First-principles data

formula & system & theory & remark & ΔE‡ of the lowest-barrier H hop among metals, defect charge 0 [eV] & lowest single-hop activation energy E_a for hydroxyl formation by one of two metal-bound H, the other staying on a metal (charge 0) [eV] & lowest single-step barrier for H₂ formation from two metal-bound H atoms in charge state 0 [eV] \\
\hline
O vacancy decorated with two H atoms in amorphous InGaZnO₄ quenched at 3 K/ps & per-site values, averaged & r²SCAN & a learned potential made the glass; not checked against measurements; in r2SCAN it would probably ionise first at some sites & 0.70 & 1.29 & 1.15 \\